First-principles data

crystal  space group  functional  remark  result  observed
ZrTi2O6  P42/mnm  DFT-r2SCAN  -  volume per atom 11.2 Å3/atom  -
Tl2CaSnS3  R3m  r2SCAN+rVV10  -  volume per atom 26.5 Å3/atom  -
LaAu$_3$Al$_2$  P6/mmm, #191  DFT-r2SCAN  -  density ρ 10.82 g/cm3; signed distance to the hull of all other phases (positive above) 123 meV atom⁻¹; cohesive energy E$_c$ 4.21 eV atom⁻¹; D(E$_F$) 0.45 per eV per atom  -
NaMnBi  Cmcm, #63  r2SCAN+rVV10  -  density ρ 6.32 g/cm3; signed distance to the hull of all other phases (positive above) 53 meV atom⁻¹; cohesive energy E$_c$ 2.66 eV atom⁻¹  -
NbO$_2$F  Imma, #74  r2SCAN with independent particles and HSE06's gap, where absorption reaches 1 per μm  by direct transitions alone, 0.35 eV above the indirect gap  threshold energy hν for an absorption coefficient of 1 per micron 3.02 eV  -
SrUO4  R-3m  BEEF-vdW  -  volume per atom 14.2 Å3/atom  -
RaInPbH  Pmn2$_1$, #31  r2SCAN+rVV10  -  magnetization M 0.00 μ_B/atom  -
VMo$_2$Re  Fm$\bar{3}$m, #225  phonons alone in PBEsol, at 300 K  -  electron MFP at 300 K 10.1 nm  -
BaHg  Pm$\bar{3}$m, #221  phonons alone in r2SCAN, at 300 K  -  electronic mean free path ℓ at T = 300 K calculated with r²SCAN 6.6 nm  -
SrS$_2$  C2/c, #15  DFT-r2SCAN  -  volume per atom 25.7 Å3/atom  -
Ba$_3$SrTi$_3$GeO$_{12}$  P2$_1$, #4  DFT-r2SCAN  -  magnetization M 0.00 μ_B/atom  -
Y$_5$Ru$_2$Ge  I4/mcm, #140  DFT-PBEsol  -  magnetization M 0.00 μ_B/atom  -
russellite Bi$_2$WO$_6$  -  DFT-r2SCAN  -  density ρ 9.28 g/cm3; signed distance to the hull of all other phases (positive above) -44 meV atom⁻¹; cohesive energy E$_c$ 5.13 eV atom⁻¹  density 9.5 g/cm³
CoSc$_7$I$_{12}$  R$\bar{3}$, #148  DFT-r2SCAN  -  calculated smallest direct band-gap energy E$_g$,dir 0.43 eV  -
Th3Pd3Hg  R-3  DFT-PBE  -  heat of formation -0.63 eV atom⁻¹  -
LaBi$_2$O$_3$  P$\bar{3}$m1, #164  r2SCAN+rVV10, harmonic  -  lowest zone-center optical phonon frequency from r2SCAN (imaginary modes shown as negative) 18 cm^-1; maximum Γ-point phonon frequency ω$_{max}$ (r²SCAN, no non-analytic term correction) 693 cm^-1; r2SCAN frequency of the softest cell-doubling mode (imaginary shown as negative) 11 cm^-1; most negative phonon frequency with r2SCAN+rVV10 (imaginary shown as negative, 0 if no mode is imaginary) 0 cm^-1; maximum phonon frequency (r2SCAN) 693 cm^-1; ⟨ω$_{ph}$⟩ (r2SCAN) 221 cm^-1  -
BaAg$_2$Bi$_2$  P4/nmm, #129  DFT-r2SCAN  -  magnetization M 0.00 μ_B/atom  -
Ca3CdAl6O12  R3m  DFT-r2SCAN  -  density ρ 2.79 g/cm3; cohesive energy E$_c$ 5.90 eV atom⁻¹  -
Cs2LiPO4  Cmc21  G0W0 with spin-orbit coupling  -  calculated bandgap 7.97 eV  -
NbS  P-6m2  DFT-r2SCAN  -  density ρ 6.65 g/cm3; signed distance to the hull of all other phases (positive above) 73 meV atom⁻¹; cohesive energy E$_c$ 5.77 eV atom⁻¹; D(E$_F$) 0.73 per eV per atom  -
LiPdBi  F-43m  r2SCAN, from the optical spectrum  -  Drude plasma frequency 6.76 eV  -
RbAu  P6$_3$/mmc, #194  r2SCAN, from the optical spectrum  -  Drude plasma frequency 3.73 eV  -
fluorite-type MnF$_2$  -  r2SCAN+U  -  density ρ 4.45 g/cm3; signed distance to the hull of all other phases (positive above) 27 meV atom⁻¹  MnF2 (P42/mnm): density 3.98 g/cm³ (single crystal)
K$_3$Na$_2$F$_5$  I4/mmm, #139  DFT-r2SCAN  without LO-TO splitting  highest-frequency Γ mode without LO–TO splitting 370 cm^-1  -